formula & space group & case & functional & remark & result \\
\hline
reaction Ru(C2H4)Cp(CO)2* → RuCp(CO)2* + C2H4* on Ru(10-15) & - & - & harmonic transition-state theory on r2SCAN+rVV10//rev-vdW-DF2 & the same calculation in rev-vdW-DF2 missed its lab check on barriers; the saddle is mainly another motion than the bond's breaking & log10 of the rate constant of the forward reaction in s⁻¹ at 200 °C 11.7; log10 of the rate constant of the forward reaction in s⁻¹ at 300 °C 11.9; log10 of the rate constant of the forward reaction in s⁻¹ at 400 °C 12.1; log10 of the reverse rate coefficient in s⁻¹ per surface site at 300 °C, for unit coverages of the reacting species 4.9 \\
monoclinic HfO2 & P21/c & N on O's site, on the O site with 3 Hf neighbours at a mean 2.08 Å, net spin 1 μB at charge +4 and 0 μB at charge +3, in a metastable form at charge +4 & hybrid DFT (HSE06) & it has rearranged away from the named sites; one charge is never the lowest (negative U); such barriers missed their lab check, and real ones can be far lower & classical electron trapping barrier from configuration-coordinate potential energy curves, defect charge +4 before capture 2.32 eV; E$_b$ (Marcus), electron capture, q = +4 1.82 eV \\
ClF$_3$ adsorbed on non-crystalline SiO$_2$ after drying, with strained, exposed Si atoms and 1.4 free OH per square nanometre & - & adsorbed as the whole molecule, 0.69 per square nanometre & rev-vdW-DF2//r2SCAN+rVV10 & the same calculation in r2SCAN+rVV10 missed its lab check; one small patch, and a learned potential made the glass; the surface is metastable, as it has a lower form; at best metastable, as a reacted form is lower in r2SCAN+rVV10 & adsorption energy E$_{ads}$ (negative = exothermic) -0.53 eV \\
Mo(110) (clean surface) & - & intact adsorbed trisilylamine, adsorbed at an areal density of 0.89/nm² & r2SCAN on r2SCAN+rVV10 geometries & partly dissociated, with a bond stretched by over 18%; at best metastable, as a reacted form is lower & surface work function in the presence of the adsorbate 4.50 eV \\
H–O bond cleavage in adsorbed OH, leaving H* and O*, on RuAl(100) with Al termination & - & - & rev-vdW-DF2 & - & stretched O-H bond length in the TS geometry (bond breaking) 1.38 Å; rigid-slab imaginary frequency at the first-order saddle point, given as a positive number 1240 cm^-1; net Bader charge of the adsorbate at the transition state -1.48 e; ZPVE correction to the forward barrier height -0.17 eV \\
electron attachment to an isolated SnCl$_3$(NCO) molecule with dissociation into neutral SnCl$_3$ and the NCO⁻ anion & - & - & ωB97M-V//ωB97X-D3(BJ) & not checked against measurements & thermochemical threshold at 0 K -0.01 eV \\
aqueous [Fe(C6H5O)(H2O)5]²⁺ & - & octahedral, sextet, ligand bound by 1 phenolic O; ligand, in any protonation state: phenolate & ωB97M-V/SMD//B3LYP-D4 with no outer waters & a ligand is largely a radical, so the oxidation state is only formal & Wiberg bond order from Fe to the ligand's phenolic O 0.60; min. Fe–O(aqua) Wiberg bond order (WBO) 0.17; maximum iron–water bond order (Wiberg) 0.19 \\
defective α-AlF$_3$(01-12) surface with one AlF$_3$ added as an ad-unit & - & reaction Al* + 3 F* + Zn(C2H5)2(g) → AlF2(C2H5)(g) + ZnF(C2H5)(g) at the added Al atom (originally bonded to 5 F), 1.92 nm² surface cell & ωB97M-V//r2SCAN+rVV10 & r2SCAN+rVV10 missed its lab check on which materials etch & net reaction energy per atom removed 3.85 eV \\
CH$_2$NH$_2$ adspecies on the Si termination of tetragonal MoSi$_2$(112) & - & - & RPBE//rev-vdW-DF2 & the same calculation in rev-vdW-DF2 missed its lab check & formation energy referenced to gas-phase CH$_4$, NH$_3$ and H$_2$ 1.02 eV \\
wurtzite Al0.67Sc0.33N with Y on 16.7% of the cation sites & - & (0001) film at +3% biaxial strain, one quasi-random Al24Sc16Y8N48 cell & DFT-LDA & the same calculation in r2SCAN+rVV10 missed its lab check & basal-plane high-frequency permittivity ε$_∞$,11, 3 ∥ c 6.01; extraordinary component of the high-frequency dielectric tensor, E ∥ c 6.57 \\
wurtzite ZnO & P63mc & Cu on Zn's site next to a vacancy of O, charge -1, atom: O with 3 Zn at 1.95 Å and 1 Cu at 2.16 Å, 2.2 Å from the defect & r2SCAN ΔSCF & such values missed their lab check & O 1s core-level shift relative to the perfect crystal -0.91 eV; initial-state contribution to the O 1s core-level shift relative to the perfect crystal -0.75 eV; core-hole screening component of the oxygen 1s XPS chemical shift vs. the defect-free crystal -0.16 eV \\
S-decorated Σ5 (210)[001] symmetric tilt GB in face-centred cubic Cu & - & GB solute coverage = 1.17 atoms nm⁻² & RPBE & the same calculation in r2SCAN missed its lab check & solute segregation energy from its most stable site in bulk Cu to the most favourable segregation site (negative for exothermic segregation) -0.97 eV \\
bare (100)-oriented silicon surface with asymmetric dimers in a primitive (2×2) pattern & - & surface Si atom (bonded to 3 Si, and to Ga of the adsorbate; 0.4 Å below the adsorbate-free surface's top heavy atom) beside intact adsorbed GaCl3, adsorbed at an areal density of 0.85/nm² & r2SCAN ΔSCF on r2SCAN+rVV10 geometries & its lab check passed, but had no case like this; partly dissociated, with a bond stretched by over 18%; at best metastable, as a reacted form is lower & Si 2p3/2 binding energy (referenced to the vacuum level of the adsorbate-free surface, calibrated to one measured line) 104.79 eV; E$_B$(Si 2p3/2) − E$_B$(substrate Si 2p3/2) 0.54 eV; initial-state Si 2p3/2 chemical shift referenced to the substrate signal 0.57 eV; core-hole screening contribution to the Si 2p3/2 BE shift relative to the substrate signal -0.03 eV \\
dissociative attachment process e + PH$_2$(OH) → H⁻ + PH(OH) in the gas phase & - & - & ωB97M-V//ωB97X-D3(BJ) & not checked against measurements & thermochemical threshold at 0 K 2.49 eV \\
La vacancy on the La-terminated C15-Al$_2$La(111) surface & - & non-reconstructed surface & DFT (PBEsol) & the same calculation in r2SCAN missed its lab check on pure metals' adatoms; another, rearranged cut of this plane is lower; this ideal face wouldn't be stable in equilibrium & E$_m$ 0.90 eV; diffusion activation energy including the defect formation energy, for the stoichiometric crystal at 300 °C 1.06 eV \\
single gas-phase pair of neutral Sr and W atoms & - & collision: head-on, energy: CM frame, electronic state: lowest found & scalar-relativistic CCSD(T) & not checked against measurements; lacks spin-orbit coupling, which matters here & minimum interatomic separation R$_{min}$ in a collision at 10 eV 1.714 Å; minimum interatomic separation R$_{min}$ in a collision at 30 eV 1.469 Å; minimum interatomic separation R$_{min}$ in a collision at 100 eV 1.185 Å \\